Simulation summary

* the reaction Hf(NH)Cl4* + H* → Hf(NH)Cl3* + HCl* on Hf/N-terminated HfN(100): harmonic transition-state theory on rev-vdW-DF2 (remark: this method missed its lab check on barriers; the program warned about an electronic state; only an estimate, as no saddle converged; a reactant or product has no intact minimum) log10 of the forward rate constant in s⁻¹ (200 °C, per site at unit coverages) -15.2, log10 of the forward rate constant in s⁻¹ (300 °C, per site at unit coverages) -10.2, log10 of the forward rate constant in s⁻¹ (400 °C, per site at unit coverages) -6.6